clean (100)-oriented copper surface, recoil ejection of Cu from the surface, 50° off-normal (outward) kick at a random open azimuth to the topmost Cu with 8 Cu-Cu bonds to the surface, 8.799 eV, one trajectory, 1.01 nm² cell, 0 K by r²SCAN molecular dynamics (remark: may be off, as the trajectory didn't conserve energy well) => greatest force pulling the Cu back 1.56 eV/Å, rise of the Cu at the greatest force 2.66 Å, angle of its flight from the normal (as the Cu comes clear) 71 degrees, kinetic energy of its lateral motion (as the Cu comes clear) 3.30 eV, kinetic energy of the slab (as the Cu comes clear) 0.32 eV, largest displacement in the slab (as the Cu comes clear) 0.46 Å